At the PET-OMat-S (machine-learned potential) level, cubic Fe3NiN (Pm-3m) shows an incompressibility of 129 GPa.
According to EAM (force field), orthorhombic Co7Ag3 (Amm2) has an incompressibility of 149 GPa.
At the GGA-PBEsol level, monoclinic SrAuSbSe3 (P21/m) shows an incompressibility of 47 GPa.
At the MACE-MPA-0 (machine-learned potential) level, monoclinic InFeTa2O8 (Cm) shows an incompressibility of 159 GPa.
According to GGA-PBEsol, VHfTaO6 (P42nm) has an incompressibility of 225 GPa.
According to HSE, tetragonal Nb5B2P (I4/mcm) has an incompressibility of 252 GPa.
According to PET-MAD-S 1.6 (machine-learned potential), orthorhombic Ag2TeS (Cmc21) has an incompressibility of 41 GPa.
According to GGA-PBEsol, orthorhombic YCuO3 (Pbcm) has an incompressibility of 142 GPa.